Calculated properties

With Boltzmann equation in r2SCAN, with Ge's mass set to 24.3, we obtain for ilmenite-type magnesium metagermanate in R-3, no. 148 (temperature: 300, grain: 20, mass of: Ge, mass: 24.3) a relative coherence contribution to the lattice thermal conductivity at 300 K (BTE, r2SCAN, one element's mass changed) of 2.51 %, a four-phonon contribution to the total scattering rate of heat-carrying phonons at 300 K with one element's mass modified (BTE, r2SCAN) of 3.6 %, a phonon MFP at 50% κ_L accumulation at 300 K from the r2SCAN BTE with the atomic mass of one element modified of 42.1 nm, a lattice thermal conductivity along the a axis at 300 K from the Boltzmann transport equation in r2SCAN with the atomic mass of one element changed of 23.09 W/mK, a κ_L along b at 300 K (r2SCAN, phonon BTE, modified mass for one element) of 23.09 W/mK and a c-axis lattice thermal conductivity at 300 K from the Boltzmann transport equation in r2SCAN with the atomic mass of one element altered of 18.44 W/mK.
Calculations on β-HgS in F-43m with r2SCAN+rVV10 yield a magnetic moment per atom of 0.00 μB per atom.
Calculations on RbNa(N3)2 in Pnma with PBE0 yield an E_g^PBE0 of 6.03 eV.
With r2SCAN+U, we obtain for Cu2 Fe2 O13 Sr2 Y4 in C2/c, no. 15 a largest atom-resolved magnetic moment of 3.67 Bohr magnetons, a net magnetization of 0.00 T and a lowest energy among non-FM spin configurations, referenced to FM of -9 meV per magnetic atom.
With evGW0, we obtain for F1 O2 Y1 Zn1 in R3m, no. 160 a calculated band gap of 6.17 eV.
With G₀W₀@r2SCAN (with r2SCAN's spin-orbit coupling added), we obtain for Ca2OBr2 in Ibam a minimum vertical band gap from one-shot GW with spin-orbit coupling of 6.16 eV and a calculated difference between the direct and fundamental band gaps (G0W0+SOC) of 0.00 eV.
Calculations on MnCrSe2 in C2/m with r2SCAN, Reuss's bound at 300 K yield a r2SCAN Reuss-averaged bulk modulus at 300 K of 52.2 GPa.
With r²SCAN, we obtain for Cu2 Li1 O3 in C2/m, no. 12 a largest atom-resolved magnetic moment of 0.65 Bohr magnetons, a net magnetization of 0.00 T and an absolute spin polarisation at the Fermi level of 89 %.
With r2SCAN+rVV10, we obtain for Ac2 Ag1 Sb1 Se5 in Pnma, no. 62 a calculated smallest direct band-gap energy E_g,dir of 1.06 eV.
With r²SCAN, we obtain for Sc3As2S in P63/mmc a magnetic moment per atom of 0.00 μB per atom.
Calculations on KNaMg2F6 in Fm-3m with r2SCAN+rVV10 yield a magnetic moment per atom of 0.00 μB per atom.
With r²SCAN, we obtain for the (310) surface of hafnium titanate (HfTiO4) in I41/amd, no. 141 a surface energy per unit area of 1.02 J/m^2.
With r2SCAN+rVV10, we obtain for AgCuZnGaSe4 in I-4 a density of 5.69 g/cc, a formation energy with respect to competing phases of 43 meV per atom, a crystal binding energy relative to isolated atoms of 3.33 eV/atom and a density of states at the Fermi level of 0.62 per eV per atom.
With r2SCAN with the coupling to phonons, we obtain for Ba2Pt2Ag in Immm an electronic heat capacity coefficient γ_el (r2SCAN functional) of 4.87 mJ/(mol K²).
Calculations on Nb1 O6 V2 in Pc, no. 7 with r2SCAN+U with the gap of HSE06, with independent particles yield a thin-film extinction coefficient (k) at λ = 193 nm of 1.42 and a n (film, λ = 193 nm) of 2.32.
Calculations on Mg2AsI6Br in P-1 with HSE yield a magnetic moment per atom of 0.00 μB per atom.
Calculations on Ag4 In4 La1 Zn4 in I4/mcm, no. 140 with r²SCAN yield a modulus of rigidity of 30 GPa and a Young's modulus E of 80 GPa.
With HSEsol, we obtain for Ba5 Hf4 S13 in I4/mmm, no. 139 a calculated smallest direct band-gap energy E_g,dir of 1.62 eV, a calculated band gap with SOC of 1.24 eV, a density of 5.49 g/cc and a formation energy with respect to competing phases of 19 meV per atom.
Calculations on AlB2-type TaB2 in P6/mmm (spin-orbit: if heavy) with Eliashberg theory (on r2SCAN's linear response, with PBEsol's spin-orbit correction) yield an isotropic Eliashberg T_c (r2SCAN, SOC-corrected where applicable) of 15.0 K, a r2SCAN superconducting critical temperature from the anisotropic Eliashberg equations with any spin–orbit coupling (SOC) correction applied of 15.6 K, a total EPC strength of 1.14, a logarithmic average phonon frequency ω_log of 19.0 meV, a Sommerfeld coefficient γ (r2SCAN, SOC-corrected where applicable) of 4.65 mJ/(mol K²) and an intrinsic London penetration depth from r²SCAN, with any correction for spin-orbit coupling of 32 nm.
Measurements on AgBr (Fm-3m) find a shear modulus of 8.7 GPa (isotropic-solid value) and a Young's modulus of 25.3 GPa. With r²SCAN, we obtain for wurtzite silver(I) bromide in P63mc, no. 186 a modulus of rigidity of 2 GPa and a Young's modulus E of 7 GPa.
With r²SCAN, we obtain for K1 La1 O6 Pt2 in Pmn21, no. 31 a magnetic moment per atom of 0.00 μB per atom.
Calculations on Mo4 O15 Y2 in P21/c, no. 14 with AMSET without the carriers' screening of phonons (r2SCAN's bands fitted to HSE06's, with spin-orbit coupling) yield a Fröhlich scattering fraction for electrons in the impurity-free crystal at 900 K of 96 %, an AMSET n-type PF_best/PF_worst at 900 K and the optimal doping for the best axis of 1.4, a peak n-type thermoelectric power factor S²σ at 900 K along the most favorable axis, from AMSET of 0.1 μW/(cm K²), an electrical conductivity σ calculated with AMSET for 10¹⁹ cm⁻³ electron doping at 900 K of 0.00 S/cm and an electron mobility at n = 10¹⁹ cm⁻³ and 900 K (AMSET) of 0.0 cm²/Vs.
Calculations on Ba2Al3BS8 in Pm with r²SCAN yield a formation energy of -1.57 eV/atom.
With r²SCAN, we obtain for O8 Sn3 Ti1 in Pc, no. 7 a volume of 11.7 A^3/atom.
With DD-RSH-CAM with spin-orbit coupling, we obtain for zinc germanium nitride (ZnGeN2) in P-4m2, no. 115 a calculated DD-RSH-CAM minimum direct gap minus fundamental gap of 0.00 eV.
Calculations on Zr7TaN8 in P-6m2 with r²SCAN yield a modulus of rigidity of 168 GPa and a Young's modulus E of 417 GPa.
Calculations on the (112) Cl5 K1 Mo1 O1 surface in C2/m, no. 12 with r2SCAN+rVV10 yield a surface energy per unit area of 0.12 J/m^2.
Calculations on Ru2GeSi in P21 (temperature: 600, bands: hse06, doping: 19) with Boltzmann transport at a constant relaxation time (r2SCAN's bands fitted to HSE06's, with spin-orbit coupling) yield an n-type Seebeck coefficient S (10¹⁹ cm⁻³, 600 K, CRTA) of -432 μV K⁻¹, a m*_cond (10¹⁹ electrons/cm³, 600 K) of 1.90 m_e, a N_v*K* (n-type, 10¹⁹ cm⁻³, 600 K) of 5.9, a maximum n-type power factor at 600 K (τ = 10 fs) of 73.3 μW/(cm K²), a (S²σ)_max for electron doping along the highest-PF axis (CRTA, τ = 10 fs, T = 600 K) of 76.8 μW/(cm K²) and an n-type power factor anisotropy at 600 K (best-axis peak over worst-axis value at the same doping) of 1.1.
As measured, CuAlO2 (R-3m) has a thermal conductivity of 3.5 W/(m K) (delafossite, 298 K, bulk material). Calculations on cuprous aluminate (CuAlO2) in R-3m, no. 166 (temperature: 300, grain: 20) with Boltzmann equation in PET-MAD, on a structure that the potential relaxed and DFT didn't yield an off-diagonal share of the lattice thermal conductivity at 300 K in an MLIP-based BTE calculation of 0.31 %, a τ_4ph⁻¹/τ_tot⁻¹ for heat-carrying phonons at T = 300 K (machine-learned potential, Boltzmann equation) of 11.2 %, a cutoff MFP giving half of the total lattice thermal conductivity at 300 K by the BTE with a machine-learned force field of 80.3 nm, a κ_L along a at 300 K (MLIP, BTE) of 49.54 W/mK, a b-axis lattice thermal conductivity at 300 K (machine-learned interatomic potential, phonon BTE) of 49.54 W/mK and a lattice thermal conductivity along the c axis at 300 K (BTE, MLIP) of 79.02 W/mK.
With r²SCAN, we obtain for the (100) surface of Zr2Al5Si in C2/m a surface energy per unit area of 1.74 J/m^2.
With r²SCAN, we obtain for Ba3 Ir2 O9 in R3m, no. 160 a density of 7.45 g/cc, a formation energy with respect to competing phases of 16 meV per atom and a crystal binding energy relative to isolated atoms of 5.18 eV/atom.
Calculations on Fe8 Mn6 Si6 Ti1 V3 in P-3m1, no. 164 with r²SCAN yield a density of 7.22 g/cc, a formation energy with respect to competing phases of 28 meV per atom, a crystal binding energy relative to isolated atoms of 4.66 eV/atom and a density of states at the Fermi level of 0.22 per eV per atom.